Simulation summary

* ordered Cs₀.₅Rb₀.₅YSe₂ (P6̄m2), (112̄0) surface plane, film 6.3 angstroms in thickness: N12-SX computed minimum direct band gap 2.499 eV
* Pt₃VS₂Se₆ (Pm): PET-OMat-S (machine-learned potential) (remark: doubtful: it includes the strain energy of another functional's geometry) E_f -0.41 eV per atom
* Zr₆SiSb₂ (P6̄2m), (101̄0) surface plane, film 19.5 angstroms in thickness: optPBE-vdW WF 3.95 eV
* Y₆Mg₂C (C2/m), (110) surface plane, film 11.4 angstroms in thickness: r²SCAN WF 3.81 eV
* Ba2In6Sn (P-3m1), (10-10) surface, 11.7 Å film: HSE06 WF 2.96 eV
* CuAu-type IrNb, antimony on the iridium site, 1 out of 16: HSE06 (remark: doubtful: it includes the strain energy of another functional's geometry) ΔE_sub 0.26 eV
* AlRh₅ (Cmmm), (010) surface plane, film 11.4 angstroms in thickness: HSE06 N(E) within ~0.2 eV of EF 0.713 states/eV per atom
* Ti4InGeN2 (P-6m2), S substituting for N, 1 in 8: SevenNet-0 (machine-learned potential) ΔE_sub 1.26 eV
* AlIn₂NAs₂ (I4̄m2), (100) surface plane, film 5.9 angstroms in thickness: HSEsol valence band maximum below the vacuum level 5.02 eV
* Ti₅Ge₂Bi (Fmmm), zinc on the germanium site, 1 out of 8: r²SCAN unit-cell parameter a 9.589 Å, unit-cell parameter b 9.598 Å, lattice constant c 12.05 Å, mean distance between the dopant and its 9 nearest neighbours 2.668 Å, relative variation of the volume per atom -0.031 %
* In₂AgAu₈ (Immm), (001) surface plane, film 17.7 angstroms in thickness: GGA-PBEsol N(E) within ~0.2 eV of EF 0.330 states/eV per atom
* In₄Pd₂Sc₃ (P6̄): HSE06 N(E) within ~0.4 eV of EF 0.287 states/eV per atom
* Pd₁₅NiY₄P₈ (C2): r²SCAN unit-cell parameter a 9.258 Å, unit-cell parameter b 13.04 Å, lattice constant c 8.160 Å
* LaIrIn2 (Cmcm), (010) surface, 5.1 Å film: r²SCAN WF 2.94 eV
* MoIr (P4/mmm), (110) surface, 3.9 Å film: r²SCAN average distance from each atom to its closest neighbor 2.568 Å, vertical distance between the film's topmost and bottommost nuclei 1.737 Å, shortest interatomic distance 2.555 Å
* Li₂O (P4₂/mnm), (001) surface plane, film 4.6 angstroms in thickness: rigid-ion Morse (force field) E_surf 1.05 J/m^2
* ScY₃Mg₂, thin (101)-oriented layer, thickness ≈ 14 Å, indexed as {301} in the underlying tetragonal cell, Ca substituted for the outermost Mg: HSE06 WF 3.09 eV
* Mo₆Nb (R3̄m), (0001) surface plane, film 12.7 angstroms in thickness: r²SCAN average distance from each atom to its closest neighbor 2.649 Å, vertical distance between the film's topmost and bottommost nuclei 11.44 Å, shortest interatomic distance 2.511 Å
* Sb₂SeTe₂ (P1̄), neutral selenium-on-tellurium antisite (site 3 of 3), 30-atom supercell, referenced to the pure elements: rVV10 E_f -0.29 eV
* Al₂NiLu (Cmcm): LDA N(E) within ~0.2 eV of EF 0.426 states/eV per atom
* Al₄CuNi₂Pt (P4mm): r²SCAN N(E) within ~0.2 eV of EF 0.308 states/eV per atom
* Al₅NiCo₂Ru₂ (Amm2), (010) surface plane, film 6.1 angstroms in thickness: r²SCAN N(E) within ~0.2 eV of EF 0.550 states/eV per atom, spin polarisation near the Fermi level -2.58 %, maximum atom-resolved spin moment 1.420 μB
* Ga₃In₃P₂Sb₄ (C222): MACE-MPA-0+D3(BJ) (machine-learned potential) E_f -0.11 eV per atom
* NiRh₂Cs₂S₄, thin (110)-oriented layer, about 8 Å thick, orientation given in the ordered crystal's axes, with tellurium in place of the outermost sulfur: GGA-PBEsol WF 3.66 eV
* Ag2HgGeSe2Te2 (C2), Cd substituting for Hg, 1 in 4: rMS-RPBEl computed gap between the highest occupied and lowest unoccupied levels 0.074 eV
* OsCrTlO₆ (P312), (112̄0) surface plane, film 10.2 angstroms in thickness: PBEsol+U (remark: doubtful: it includes the strain energy of another functional's geometry) E_surf 0.41 J/m^2
* ScTiCo4Ga6 (Amm2): HISS (remark: doubtful: the average over energy may be far from the value at the Fermi level itself, and can even change the other way) N(E) within ~0.4 eV of EF 0.318 states/eV per atom
* GaMnInF₆ (P312): GGA-PBEsol bulk modulus K 37 GPa
* K3H2F (Immm), (100) surface, 3.9 Å film: LDA (remark: doubtful) computed band gap 3.89 eV
* Ga₂B₃N₅ (Cm), neutral gallium vacancy defect (site 2 of 2), 30-atom supercell, referenced to the pure elements: rMS-RPBEl (remark: doubtful: it includes the strain energy of another functional's geometry) E_f 4.31 eV
* Cd3SnSe4 (P4/mmm), neutral Sn vacancy, 32-atom cell, from the pure elements: GGA-PBEsol E_f 0.76 eV
* HfPd9Sn2 (P4/mmm), neutral Pd vacancy (site 1 of 4), 24-atom cell: r²SCAN average nearest-neighbor outward relaxation at the defect site -0.037 Å, largest displacement magnitude among host-lattice atoms 0.058 Å